{"compound": "rhombohedral Sn3SrCs4Se9", "space_group": "R3", "system": "(0001) surface", "method": "r²SCAN+rVV10", "remark": "perhaps lowered by a distortion", "surface energy per unit area [J/m^2]": 0.4}
{"compound": "orthorhombic CaSrSi3", "space_group": "Cmcm", "method": "r²SCAN", "volume [A^3/atom]": 23}
{"compound": "NiTeO4", "space_group": "P21/c", "method": "r²SCAN+U+rVV10", "modulus of rigidity [GPa]": 95, "modulus of elasticity in tension [GPa]": 239}
{"compound": "orthorhombic GaBaH5", "space_group": "Pmn21", "system": "(10-1) surface", "method": "G0W0@r²SCAN, with the vacuum from r²SCAN", "remark": "about 0.8 eV less on a face of like energy; a learned potential puts a cut that couldn't be used 0.14 J/m² lower", "electron affinity χ at the G_0W_0 level [eV]": 2.62, "IP (G0W0, most stable surface) [eV]": 7.93}
{"compound": "hexagonal copper(I) ferrite", "method": "r²SCAN+U", "D_calc [g/cm3]": 5.48, "decomposition energy (negative if stable) [meV atom⁻¹]": 7, "experiment": "CuFeO2 (delafossite, R-3m): density = 5.41 g/cm³ (natural mineral)"}
{"compound": "orthorhombic Sc2TeSe2", "space_group": "Immm", "method": "HSE06+D3", "theoretical VBM–CBM gap [eV]": 1.1}
{"compound": "α-vanadia", "method": "r²SCAN+U", "K0 [GPa]": 64, "experiment": "bulk modulus = 50 GPa"}
{"compound": "cubic In3Pt12Ti", "space_group": "Im-3m", "method": "r²SCAN", "volume [A^3/atom]": 16}
{"compound": "MgTi2Ir3", "space_group": "P-3m1", "system": "(01-12) surface", "method": "r²SCAN", "workfunction [eV]": 4.6}
{"compound": "Mg2Si5N8", "space_group": "P21", "method": "HSE06", "theoretical VBM–CBM gap [eV]": 3.9}
{"compound": "tetragonal Bi3O2S3", "space_group": "I4/mmm", "method": "r²SCAN+D4", "D_calc [g/cm3]": 7.61, "decomposition energy (negative if stable) [meV atom⁻¹]": 32}
{"compound": "tetragonal MgNaAs", "space_group": "P4/nmm", "system": "(001) surface", "method": "r²SCAN+rVV10", "VBM depth below vacuum [eV]": 3.1}